[r2SCAN ΔSCF] zinc-blende AlAs (space group F-43m), Be on Al's site next to interstitial H, charge 0, atom: Be with 3 As at 2.23 Å, part of the defect (remark: such values missed their lab check, which had only other elements; one k-point can split like atoms by about 0.3 eV; functionals differ on Be's initial-state shifts): initial-state term of ΔEB(Be 1s) (reference: Be on the Al site, defect charge -1) = 0.58 eV